DFT results

With r2SCAN-L, we obtain for N substituting for O (6-fold site) in ClLaNb2O7Rb2 (No. 123) (7.14% N) a total spin moment ms of the cell of 1 Bohr magnetons.

Calculations on C substituting for O in reidite (ZrSiO4) (I41/a) (1 in 16) with PBEsol yield a total spin moment ms of the cell of 2 Bohr magnetons and a maximum atom-resolved spin moment of 0.864 Bohr magnetons.

With r2SCAN, we obtain for Ta substituting for Zn (site 3 of 3) in 6H-SZn (1 in 18) (remark: doubtful: the moment doesn't fit the electron count, so bands are partly filled on this k-mesh) a total spin moment ms of the cell of 1.5 Bohr magnetons and a maximum atom-resolved spin moment of 0.916 Bohr magnetons.

Calculations on Nb substituting for Al in AlAs (1 in 27) with HSE06 yield a total spin moment ms of the cell of 2 Bohr magnetons and a maximum atom-resolved spin moment of 1.361 Bohr magnetons.

Calculations on a neutral Mn antisite on the Si site in Mn2SiW (No. 123) (32-atom cell) with r2SCAN (remark: doubtful: the moment doesn't fit the electron count, so bands are partly filled on this k-mesh) yield a total spin moment ms of the cell of 1.963 Bohr magnetons and a maximum atom-resolved spin moment of 2.850 Bohr magnetons.

With BLYP+D3(BJ), we obtain for a neutral Br antisite on the Hg site (site 3 of 3) in Br2Hg5O4 (No. 72) (44-atom cell) a total spin moment ms of the cell of 1 Bohr magnetons and a maximum atom-resolved spin moment of 0.334 Bohr magnetons.

Calculations on Sb substituting for Cd (site 1 of 2) in Cd2S3SeZn2 (No. 160) (1 in 8) with PBEsol (remark: doubtful: the moment doesn't fit the electron count, so bands are partly filled on this k-mesh) yield a total spin moment ms of the cell of 0.778 Bohr magnetons and a maximum atom-resolved spin moment of 0.188 Bohr magnetons.

With MS1, we obtain for Cd substituting for Ni in O1-NiO2 (16.7% Cd) a total spin moment ms of the cell of 2 Bohr magnetons and a maximum atom-resolved spin moment of 0.259 Bohr magnetons.

With PBEsol, we obtain for a neutral vacancy on the Sb sublattice (next to 2 Al and 2 In) in ordered In0.75Al0.25Sb (No. 38) (32-atom cell) (remark: doubtful: the moment doesn't fit the electron count, so bands are partly filled on this k-mesh) a total spin moment ms of the cell of 0.556 Bohr magnetons and a maximum atom-resolved spin moment of 0.072 Bohr magnetons.

With PBEsol+SOC, we obtain for a neutral Ga vacancy (site 1 of 4) in CdGa5Al5O16 (Cm) (27-atom cell) a total spin moment ms of the cell of 2.999 Bohr magnetons, a maximum atom-resolved spin moment of 0.459 Bohr magnetons and a magnitude of the largest atomic orbital magnetic moment of 0.005 Bohr magnetons.

Calculations on a neutral vacancy on the Si sublattice in ordered Ge0.75Si0.25C (No. 187) (32-atom cell) with r2SCAN+D3(BJ) yield a total spin moment ms of the cell of 0.000 Bohr magnetons and a maximum atom-resolved spin moment of 0.000 Bohr magnetons.

With HSE12s, we obtain for a neutral Ag antisite on the Co site in AgCoMo6 (No. 200) (32-atom cell) (remark: doubtful) a total spin moment ms of the cell of 8.907 Bohr magnetons and a maximum atom-resolved spin moment of 2.566 Bohr magnetons.

Calculations on a neutral Fe-on-Cr antisite in CrRuFeGe (R3m) (32-atom cell) with PBEsol (remark: doubtful: the moment doesn't fit the electron count, so bands are partly filled on this k-mesh) yield a total spin moment ms of the cell of 2.819 Bohr magnetons and a maximum atom-resolved spin moment of 2.863 Bohr magnetons.

With HSEsol, we obtain for a neutral vacancy on the Ti sublattice (next to 1 C and 5 N) in CCrN4Ti4 (No. 12) (30-atom cell) (remark: not the ground state) a total spin moment ms of the cell of 6.58 Bohr magnetons and a maximum atom-resolved spin moment of 2.476 Bohr magnetons.

With r2SCAN, we obtain for Hf substituting for Nb in KNbO3 (Fd-3m) (1 in 8) a total spin moment ms of the cell of 1 Bohr magnetons and a maximum atom-resolved spin moment of 0.068 Bohr magnetons.

With AM05, we obtain for Pd substituting for Cu in 3R-AlCuO2 (1 in 16) (remark: doubtful: the moment doesn't fit the electron count, so bands are partly filled on this k-mesh) a total spin moment ms of the cell of 0.792 Bohr magnetons and a maximum atom-resolved spin moment of 0.272 Bohr magnetons.

With r2SCAN, we obtain for Sr substituting for Ca in double perovskite Ca2CoO6Te (1 in 8) a total spin moment ms of the cell of 12 Bohr magnetons and a maximum atom-resolved spin moment of 2.635 Bohr magnetons.

Calculations on Br substituting for O (site 4 of 4) in C2HO2 (No. 11) (1 in 16) with vdW-DF yield a total spin moment ms of the cell of 1 Bohr magnetons and a maximum atom-resolved spin moment of 0.358 Bohr magnetons.

Calculations on Bi substituting for Mg (next to 2 S and 2 Te) in Mg3S2Te4Zn3 (No. 1) (1 in 9) with AM05 yield a total spin moment ms of the cell of 0.949 Bohr magnetons and a maximum atom-resolved spin moment of 0.280 Bohr magnetons.

Calculations on a neutral vacancy on the In sublattice (site 4 of 4) in ordered In2S1.5Se1.5 (No. 8) (30-atom cell) with LDA yield a total spin moment ms of the cell of 1 Bohr magnetons and a maximum atom-resolved spin moment of 0.485 Bohr magnetons.

With r2SCAN+rVV10, we obtain for Cr substituting for Sn in stannite-type Cu2HgSnTe4 (1 in 4) (remark: doubtful: the moment doesn't fit the electron count, so bands are partly filled on this k-mesh) a total spin moment ms of the cell of 2.211 Bohr magnetons and a maximum atom-resolved spin moment of 3.367 Bohr magnetons.

Calculations on Co substituting for Nb in layered LiNbO2 (1 in 8) with LDA+U yield a total spin moment ms of the cell of 3.994 Bohr magnetons and a maximum atom-resolved spin moment of 2.424 Bohr magnetons.

Calculations on a neutral Sb antisite on the In site (next to 2 P and 2 Sb) in AlIn5P4Sb2 (No. 25) (24-atom cell) with DD-PBE0 yield a total spin moment ms of the cell of 0.000 Bohr magnetons and a maximum atom-resolved spin moment of 0.000 Bohr magnetons.

With r2SCAN, we obtain for Ge substituting for Al (site 1 of 2) in ordered Sc0.5Al0.5N (No. 156) (1 in 8) (remark: doubtful: the moment doesn't fit the electron count, so bands are partly filled on this k-mesh) a total spin moment ms of the cell of 0.500 Bohr magnetons and a maximum atom-resolved spin moment of 0.066 Bohr magnetons.